Q: What does r2SCAN+rVV10 give for DyRb2Se4Y (P2/m, No. 10)?
A: The mean net atomic charge of Rb from Bader analysis is 0.79 e, the mean net atomic charge of Dy from Bader analysis is 1.90 e, the mean net atomic charge of Y from Bader analysis is 1.98 e and the mean net atomic charge of Se from Bader analysis is -1.36 e.

Q: What does r2SCAN meta-GGA give for Fe2RhIr (P4/mmm)?
A: The mean net atomic charge of Fe from Bader analysis is 0.78 e, the mean net atomic charge of Rh from Bader analysis is -0.59 e and the mean net atomic charge of Ir from Bader analysis is -0.97 e.

Q: What does r2SCAN+rVV10 give for AlCsHg2S4 (I222, No. 23)?
A: The mean net atomic charge of Cs from Bader analysis is 0.81 e, the mean net atomic charge of Hg from Bader analysis is 0.52 e, the mean net atomic charge of Al from Bader analysis is 2.34 e and the mean net atomic charge of S from Bader analysis is -1.05 e.

Q: What does r2SCAN meta-GGA give for CuNi4Sb (C2/m, No. 12)?
A: The mean net atomic charge of Ni from Bader analysis is -0.08 e, the mean net atomic charge of Cu from Bader analysis is 0.02 e and the mean net atomic charge of Sb from Bader analysis is 0.30 e.

Task: estimate the r2SCAN meta-GGA result for BGa2LaRu2 (P4/mmm, No. 123).
Answer: mean net atomic charge of La from Bader analysis 1.55 e, mean net atomic charge of Ru from Bader analysis -0.50 e, mean net atomic charge of Ga from Bader analysis -0.09 e and mean net atomic charge of B from Bader analysis -0.38 e

Q: What does r2SCAN meta-GGA give for Y4AuSeS2 (P2/m)?
A: The mean net atomic charge of Y from Bader analysis is 1.76 e, the mean net atomic charge of Au from Bader analysis is -2.11 e, the mean net atomic charge of Se from Bader analysis is -1.59 e and the mean net atomic charge of S from Bader analysis is -1.67 e.

Q: What does r2SCAN meta-GGA give for Y11Rh4Zn9 (Cmmm)?
A: The mean net atomic charge of Y from Bader analysis is 1.52 e, the mean net atomic charge of Rh from Bader analysis is -1.69 e and the mean net atomic charge of Zn from Bader analysis is -1.10 e.

Q: What does r2SCAN+rVV10 give for C10H18O10Sr (P-1, No. 2)?
A: The mean net atomic charge of Sr from Bader analysis is 1.71 e, the mean net atomic charge of H from Bader analysis is 0.24 e, the mean net atomic charge of C from Bader analysis is 0.68 e and the mean net atomic charge of O from Bader analysis is -1.28 e.